* Si(100)-(2×1) surface with every surface dimer terminated by one F per atom, etch step (*Si)SiF3 + HF(g) → *SiH + SiF4(g) (HF breaking the last Si-Si back bond; once the site has reacted with 2 F2), surface area of 1.18 nm² per cell: r2SCAN+rVV10 (remark: not checked against measurements) adsorption energy of the reactant in the initial state, negative when bound -0.31 eV, energy of the separated products relative to the separated reactants -1.50 eV, E(adsorbed products) − E(separated reactants) -1.90 eV, product desorption energy 0.41 eV